Computed values

DFT (PBE) run on intermetallic RuNi (No. 166), (0001) plane strained biaxially by -0.75% finished: strain perpendicular to the (0001) plane = 0.444 %
rev-vdW-DF2 run on Hf4SSe7 (No. 156), (0001) plane strained biaxially by +2% finished: strain perpendicular to the (0001) plane = -0.857 %
DFT (PBE) run on intermetallic ZrCuPb (No. 194), (0001) plane strained biaxially by -1.2% finished: strain perpendicular to the (0001) plane = 1.119 %
DFT (PBE) run on GaAl3O6 (gallium aluminum oxide) (No. 146), (0001) plane strained biaxially by +1.6% finished: strain perpendicular to the (0001) plane = -0.828 %